Calculated properties

r2SCAN meta-GGA run on (11-20)-oriented SnSi8C surface (R3m), film 3.8 angstroms in thickness finished: ionization potential = 5.21 eV